Calculations on phosphorus substituting for sulfur (P_{S}) in a sheet of MoSSe (P doping level: 8.33%) with PBE (remark: doubtful) yield an electron affinity of 5.48 eV.
With PBEsol, we obtain for Hg2STe [R3m] a heat of formation of -0.16 eV atom⁻¹.
Calculations on CdNiSe2 [R3m] with PBE yield a heat of formation of -0.26 eV atom⁻¹.
With RPBE, we obtain for the (11-20) surface plane of ordered Ga0.5Al0.5P [R3m] (7.7 Å thick) (remark: doubtful: it includes the strain energy of another functional's geometry) a surface formation energy of 0.69 J m⁻².
In experiments on Au (Fm-3m), the mean surface energy is 1.41 J/m² (near melting point). Calculations on the (110) surface plane of body-centered cubic Au (4.6 Å thick) with LDA (remark: doubtful: it includes the strain energy of another functional's geometry) yield a surface formation energy of 1.17 J m⁻².
With PBEsol, we obtain for the (010) surface plane of ordered Ta0.25Nb0.75As0.25P0.75 [Cm] (5.0 Å thick) an average nearest-neighbor distance ⟨dNN⟩ of 2.442 Å, a height difference between the highest and lowest nuclei in the film of 3.530 Å and a shortest interatomic contact of 2.340 Å.
Calculations on TaSi5C6 [P3m1] with vdW-DF2 yield a density of states within about 0.4 eV of the Fermi energy of 0.178 states/eV per atom.
Calculations on the (010) surface plane of MoGeSi [Fdd2] (8.8 Å thick) with LDA yield a density of states within about 0.2 eV of the Fermi energy of 0.618 states/eV per atom.
With r2SCAN+D3(BJ), we obtain for a neutral sulfur vacancy (V_{S}) (site 1 of 4) in ordered MoSSe0.25Te0.75 [P3m1] (36 atoms per supercell, pure elements as reference) an E_f of 3.67 eV.
With PBE+D3(BJ), we obtain for ordered GaTe0.25Se0.25S0.5 [P3m1] a calculated widest gap in the density of states around EF of 0.373 eV and a calculated ε(lowest unoccupied) − ε(highest occupied) of 0.373 eV.
With PBE, we obtain for a neutral bismuth vacancy (V_{Bi}) in TlBiS2 [R-3m] (in-plane strain: +1.5% biaxial, plane: (0001), cell size: 28 atoms, μi = μi(pure element)) an E_f of 3.34 eV.
With PBEsol, we obtain for Ba2SnPbO6 [Fm-3m] a crystal density of 7.734 g cm⁻³, an average nearest-neighbor distance ⟨dNN⟩ of 2.253 Å, a cell length a of 8.426 Å, an average distance between Sn and its 6 nearest neighbours of 2.060 Å and an average distance between Pb and its 6 nearest neighbours of 2.154 Å.
Measurements on TlInTe2 (I4/mcm) find a band gap of 0.86 eV (indirect). With HSE06@PBE, we obtain for tetragonal TlInTe2 [I4/mcm] a calculated band gap of 1.04 eV.
Calculations on CdGePAs [R3m] with PBEsol yield a cell volume per atom of 24.1 Å3/atom.
With LDA, we obtain for the (100) surface plane of In3P2Sb [I-4m2] (6.5 Å thick) an IP of 4.88 eV.
Calculations on the (0001) surface of SiSn [R-3m] (6.9 Å film, hydrogen-capped) with PBEsol yield an electron affinity of 3.93 eV.
With PBE, we obtain for MgAg [C2/m] an average distance between Mg and its 12 nearest neighbours of 3.033 Å and an average distance between Ag and its 12 nearest neighbours of 3.008 Å.
With PBEsol, we obtain for the (100) surface of Ga2AlAs3 [Imm2] (6.0 Å film) a surface formation energy of 0.78 J m⁻².
Calculations on the (110) surface plane of Ti2ZnSn [Pmmm] (9.5 Å thick) with r²SCAN yield a surface formation energy of 1.32 J m⁻².
Calculations on a sheet of Mo3S4SeTe [Cm] (3 layers) with r2SCAN+D3(BJ) (remark: doubtful) yield an electron affinity of 3.87 eV.
As measured, CdSe (wurtzite, P63mc) has an electron affinity of 4.95 eV (300 K). With PBEsol, we obtain for the (11-20) surface plane of cadmoselite (CdSe) (6.5 Å thick) an electron affinity of 4.09 eV.
With PBEsol, we obtain for the (110) surface plane of ordered Sc0.8Al0.2N [I4/m] (9.8 Å thick) a surface formation energy of 2.17 J m⁻².
Calculations on nitrogen substituting for selenium (N_{Se}) in HfSe2 [P-3m1] (doped with 25% nitrogen and biaxially strained by -0.5% in the (0001) plane) with PBE+D3(BJ) yield a cell length a of 3.697 Å, a unit-cell edge length c of 5.474 Å, a mean dopant–neighbour distance over the 3 closest atoms of 2.187 Å and an atomic volume change ΔΩ/Ω0 of -10.16 %.
With LDA, we obtain for a neutral scandium vacancy (V_{Sc}) in ScInGaN3 [Imm2] (-2.4% biaxial strain in the (001) plane ({001} in the parent tetragonal cell), 30-atom supercell) a net spin magnetisation per cell of 3 μB and a largest atomic spin magnetic moment of 0.749 μB.